When B1 YSb is calculated with r2SCAN, the shear modulus (Hill average) is 40.50 GPa, the Young's modulus (Hill average) is 100.3 GPa, the elastic constant C11 is 152.5 GPa, the elastic constant C12 is 19.54 GPa, the elastic constant C44 is 28.73 GPa and the Poisson's ratio (Hill average) is 0.238. We ran r²SCAN+D3(BJ) on a 2D sheet of Na$_2$PdCl$_6$ (space group R-3) (2 layers) and found that its calculated band gap is 1.96 eV. When Li$_6$TaBiO$_8$ (space group Fmm2) is calculated with SCAN, the calculated band gap is 2.70 eV. We ran WC on Hg substituting for Au in V2MoAu (space group P4/mmm) (1 in 8) and found that its density of states within about 0.4 eV of the Fermi level is 1.070 states/eV per atom. We ran r²SCAN+SOC on a BaAl$_2$Sn$_2$(1 0 0) slab (space group P4/nmm) (7.6 Å film) (remark: doubtful) and found that its density of states within about 0.2 eV of the Fermi level is 0.339 states/eV per atom. When P substituting for N in Ga7N3As4 (space group R3) (1 in 6) is calculated with r2SCAN, the substitution energy is -0.40 eV. When La substituting for Nb in Nb3Au (space group Pm-3n) (4.17% La) is calculated with PBEsol, the density of states within about 0.4 eV of the Fermi level is 1.081 states/eV per atom. We ran PBEsol on Al substituting for Ge in SrCd2Ge2 (space group I4/mmm) (1 in 10) and found that its substitution energy is 0.07 eV. We ran PBEsol on a La$_5$In$_3$(1 0 1) slab (space group I4/mcm) (13.8 Å film) and found that its work function is 3.25 eV. When the (001) surface of SrGeF6 (space group Fm-3m) (12.6 Å film) is calculated with r2SCAN, the electron affinity is 2.38 eV. When an Y$_2$Sc$_3$(1 1 0) slab (space group I4/mmm) (9.5 Å film) is calculated with BEEF-vdW, the work function is 3.03 eV. We ran SevenNet-l3i5 (machine-learned potential) on Sr2IrPtSn4 (space group Amm2) and found that its bulk modulus is 53 GPa.